DFT results

## isolated system of one neutral fluorine atom and one neutral germanium atom, lowest electronic state found, interaction energy divided by the bare nuclear Coulomb repulsion
scalar-relativistic r2SCAN results
remark: not checked against measurements
screening function at an interatomic distance of 0.45 Å: 0.0850
screening function at an interatomic distance of 0.5 Å: 0.0690
screening function at an interatomic distance of 0.6 Å: 0.0470
screening function at an interatomic distance of 0.7 Å: 0.0329
screening function at an interatomic distance of 0.8 Å: 0.0226
screening function at an interatomic distance of 0.9 Å: 0.0145

## amorphous In-Zn-O with In:Zn = 1:5, O atom (bonded to 1 In and 3 Zn; 3.26 Å from the defect) at interstitial H (charge +1; as a hydroxyl; nearest metals Zn at 2.4 Å, Zn at 2.5 Å, Zn at 2.5 Å, Zn at 2.6 Å and Zn at 2.7 Å)
r2SCAN results
remark: such values missed their lab check; a learned potential made the glass; includes a lasting rearrangement of the glass; the sign means little, as η is near 1
electric quadrupole coupling constant C_Q of the O-17 nucleus: 2.45 MHz
asymmetry parameter η of the electric field gradient tensor: 0.92